DFT results

[HSE06 on r2SCAN+rVV10 geometries] a 5-layer stack of WSe2 in AbA CaC AbA BcB CbC stacking, sites lettered from the bottom, anions in capitals (remark: not checked against measurements): valence band maximum relative to the vacuum above (at Γ) = -5.276 eV, share of the valence band maximum on layer 1 from the bottom = 2 %, share of the valence band maximum on layer 2 from the bottom = 13 %, share of the valence band maximum on layer 3 from the bottom = 34 %, share of the valence band maximum on layer 4 from the bottom = 40 %, share of the valence band maximum on layer 5 from the bottom = 11 %
[r2SCAN+rVV10] 5-layer stack of BN in Ab Bc Ca Bc Ca stacking, sites labeled bottom to top, uppercase for anions and lowercase for cations (remark: not checked against measurements): valence band maximum relative to the vacuum above (at K) = -5.854 eV, share of the valence band maximum on layer 1 from the bottom = 100 %, share of the valence band maximum on layer 2 from the bottom = 0.00 %, share of the valence band maximum on layer 3 from the bottom = 0.00 %, share of the valence band maximum on layer 4 from the bottom = 0.00 %, share of the valence band maximum on layer 5 from the bottom = 0.00 %
[rev-vdW-DF2 with spin-orbit coupling] vdW bilayer of In2S3 with α-In2Se3-type layers stacked AcBbA BcCaB and their four-coordinate sides in contact, sites labeled bottom to top, uppercase for anions and lowercase for cations (remark: not checked against measurements; a layer's own planes slip at some shifts, so it may keep its form only by symmetry): valence band maximum relative to the vacuum above (at 0.29 of the way from Γ to M) = -7.174 eV, share of the valence band maximum on layer 1 from the bottom = 99 %, share of the valence band maximum on layer 2 from the bottom = 1 %, conduction band minimum relative to the vacuum above (at Γ) = -6.278 eV, share of the conduction band minimum on layer 1 from the bottom = 48 %, share of the conduction band minimum on layer 2 from the bottom = 52 %
[rev-vdW-DF2] 3-layer stack of GaSe in AbbA BccB AbbA stacking, sites labeled bottom to top, uppercase for anions and lowercase for cations (remark: not checked against measurements): valence band maximum relative to the vacuum above = -5.501 eV, conduction band minimum relative to the vacuum above = -4.358 eV
[rev-vdW-DF2] parallel bilayer of H-WTe2 on H-MoTe2 in AbA BcB stacking, anion positions in capital letters, lowest plane first, strained to remove the lattice mismatch (remark: not checked against measurements): valence band maximum relative to the vacuum above = -4.905 eV, conduction band minimum relative to the vacuum above = -3.971 eV
[DFT (LDA)] 4-layer stack of H-MoTe2 in AbA BcB AbA BcB stacking, sites labeled bottom to top, uppercase for anions and lowercase for cations (remark: not checked against measurements): valence band maximum relative to the vacuum above = -5.037 eV, conduction band minimum relative to the vacuum above = -4.234 eV
[r2SCAN+rVV10] untwisted double-layer MoS2 with staggered AbA BcB stacking order, anion sites in capitals, lowest plane first, at a biaxial strain of +1% (remark: not checked against measurements): valence band maximum relative to the vacuum above (at Γ) = -5.671 eV, share of the valence band maximum on layer 1 from the bottom = 46 %, share of the valence band maximum on layer 2 from the bottom = 54 %, conduction band minimum relative to the vacuum above (at K) = -4.608 eV, share of the conduction band minimum on layer 1 from the bottom = 100 %, share of the conduction band minimum on layer 2 from the bottom = 0.00 %
[rev-vdW-DF2 with spin-orbit coupling] AbA-BaB-AbA-stacked MoSe2/WSe2/WSe2 heterotrilayer (bottom layer first), anion positions in capital letters, lowest plane first, strained to remove the lattice mismatch (remark: not checked against measurements): valence band maximum relative to the vacuum above (at K) = -5.091 eV, share of the valence band maximum on layer 1 from the bottom = 0.00 %, share of the valence band maximum on layer 2 from the bottom = 2 %, share of the valence band maximum on layer 3 from the bottom = 98 %, conduction band minimum relative to the vacuum above (at 0.53 of the way from Γ to K) = -4.129 eV, share of the conduction band minimum on layer 1 from the bottom = 48 %